DFT results

clean Si0.25Ge0.75(001)-2×1, band of the Si-Ge stretch of GeH3 bonded to Si (mixed with the motion of the slab's own bonds; one mode per cell) at the reacting site after the step GeH4(g) → GeH3* + H* (at the two atoms of one dimer (bare Si and bare Si)), lateral cell size 2.5 nm²
functional: GGA-PBEsol
remark: the product may have lower forms
harmonic vibrational frequency: 404 cm^-1

bare NiSi(010) slab (Miller indices referred to the Pnma cell with b shortest), etch step CHF3(g) → CHF2 (on 1 Si) + F (on 1 Si) (CHF3 breaking its C-F bond), lateral cell area of 1.13 nm²
functional: r²SCAN+rVV10
remark: a structure isn't fully relaxed; the surface is metastable, as it has a lower form
change in zero-point energy from the adsorbed state to the transition state: -0.07 eV
zero-point correction to the apparent activation barrier, measured from the separated reactants: -0.06 eV

single gas-phase pair of neutral Be and Au atoms, lowest state found, referenced to the free atoms
functional: scalar-relativistic ωB97M-V
remark: not checked against measurements
energy relative to the separated atoms at R = 1.6 Å: 0.368 eV
energy relative to the separated atoms at R = 1.8 Å: -1.375 eV

hydroxylated wurtzite ZnO(0001), with 5.6 bridging OH per nm², etch step *Zn + *OH + HBr(g) → *Zn-Br + H2O(g) (HBr turning OH into H2O), periodic slab with a lateral area of 1.08 nm²
functional: r²SCAN+rVV10
remark: the polar slab has an unscreened field
E_HOMO (slab, before reaction, vs. vacuum): -4.23 eV
position of the slab's lowest empty level prior to reaction, with the vacuum level set to zero: -2.70 eV
vacuum-aligned highest occupied level of the product slab, free of gaseous products: -5.23 eV
vacuum-referenced energy of the slab's lowest unoccupied state after reaction and desorption of any volatile product: -3.63 eV

interstitial H near the HfO2/Si(001) interface, 2.2 Å into the amorphous HfO2 from interface 1, the upper (001) face of Si against HfO2, bonded to 1 O at charge +1, bonded to 1 Hf + 1 Si at charge -1
functional: HISS
remark: one site in one model; one charge is only metastable; its depth differs with its charge; the same calculation in HSE06 missed its lab check
E(+1/-1) − EV, with EV of Si: 1.59 eV

MeSH adsorbed on bare α-MoO3(010), associative (non-dissociative) adsorption at 0.77 nm⁻²
functional: r²SCAN+rVV10
remark: not checked against measurements; the gap nearly closes, so it's sensitive to the cell and method
adsorbate binding energy Eb (more negative = stronger binding): -0.34 eV

Hf(NH2)I(ad) → Hf(HI)(NH)(ad) on HfN(100) (Hf/N-terminated)
functional: r²SCAN+rVV10//rev-vdW-DF2
remark: this method puts whole depositions too far uphill; the program warned about an electronic state
energy of reaction with all species adsorbed separately: 2.41 eV

adsorbed TiCl4 on clean ZrN(100), associative (non-dissociative) adsorption at 0.73 nm⁻²
functional: vdW-DF2
shortest Ti-N bond length between adsorbate and surface: 2.05 Å

intermediate of the gas-phase reaction Si(OCH3)3(CH2CH2CH3) + cyclo[OSiH2OSiH2OSiH2] → Si(OCH3)2(CH2CH2CH3)(OSiH2OSiH2OSiH2OCH3), singlet, with both the old and the new bonds; second reactant: a molecular model of a siloxane ring of three Si; surface modeled: silica
functional: ωB97X-D3(BJ)
bond distance d_Si–O of the longer bond created by the reaction: 1.98 Å
Mayer bond order of the longer Si-O bond formed in the reaction: 0.46

aqueous half-reaction [Fe(OH)4]⁻ + H⁺ + e⁻ ⇌ [Fe(OH)3(H2O)]⁻
functional: ωB97M-V/SMD//B3LYP-D4 with no outer waters
remark: this method missed its lab check; the method's mean absolute error on like measurements is 0.49 V
standard electrode potential relative to the standard hydrogen electrode (SHE): 0.10 V

gas-phase reaction Hacac → CH3C(O)CHC(CH2)OH + H, Hacac: acetylacetone (enol)
functional: optB88-vdW//PBE0-D3(BJ)
remark: not checked against measurements
ΔHr(T = 298 K): 369.8 kJ/mol

gaseous Ga(CH2Ph)Cl2, name: (benzyl)dichlorogallium
functional: PBE0-D3(BJ)//ωB97X-D3(BJ)
vertical IE: 8.68 eV

gas-phase reaction HfCl(NH2)3 → HfCl(NH2)2 + NH2
functional: r²SCAN-D4//PBE0-D3(BJ)
remark: not checked against measurements
bond dissociation enthalpy, ΔH_298: 425.1 kJ/mol

gaseous Ir(Me-amd)(CO)2, 10 Pa in 100 Pa of N2, Me-amd: N,N'-dimethylacetamidinate
functional: unimolecular rate theory on ωB97M(2)//PBE0-D3(BJ)
remark: the same calculation in ωB97M-V missed its lab check on main-group rates
common logarithm of the upper bound to the total one-step unimolecular thermal decomposition rate in s⁻¹ at 100 °C: -21.2
common logarithm of the upper bound to the total one-step unimolecular thermal decomposition rate in s⁻¹ at 200 °C: -12.8
common logarithm of the upper bound to the total one-step unimolecular thermal decomposition rate in s⁻¹ at 300 °C: -7.4
common logarithm of the upper bound to the total one-step unimolecular thermal decomposition rate in s⁻¹ at 400 °C: -3.6
lower bound on the temperature at which the total one-step unimolecular decomposition rate reaches 0.01 s⁻¹: 455 °C

Mo(NtBu)2(NMe2)2 adsorbed on amorphous SiO2 with 4.1 F per nm², associative (non-dissociative) adsorption at 0.69 nm⁻²
functional: r²SCAN+rVV10
remark: one small patch, and a learned potential made the glass; the surface is metastable, as it has a lower form
shortest N-Si bond length between adsorbate and surface: 1.93 Å
largest Δd(Mo-N) on adsorption: 0.248 Å
largest Δd(C-N) on adsorption: 0.037 Å

N-incorporated SiO2 on the polar surfaces of 4H-SiC, Si atom (bonded to 4 O at 1.59 to 1.65 Å; 3.4 Å from the defect's centre; 2.3 Å into the amorphous SiO2 from the interface at the C face (000-1) of 4H-SiC) at interstitial O (charge +1; spin moment 1 μB; 0.8 Å into the 4H-SiC from the interface at the C face (000-1) of 4H-SiC) in a stack
functional: HSE
remark: one small model of the interface; a lower structure may be missing
ground-state intrinsic atomic orbital (IAO) charge on the silicon atom: 1.84 e